Computed values

lanthanum copper tin selenide La3CuSnSe7 (P63), ε_biax = +2.4% in the (0001) plane | DFT-HSE06 | calculated VBM–CBM gap: 2.31 eV